Computed values

Hf8Ti4OsRu3 [I4/mmm] | SevenNet-l3i5 (machine-learned potential) (remark: doubtful: the cell and its end members may not have kept one structure) | energy of mixing ΔE_mix (reference states: Hf2TiRu and Hf2TiOs, both in space group P4/mmm): -0.756 meV per atom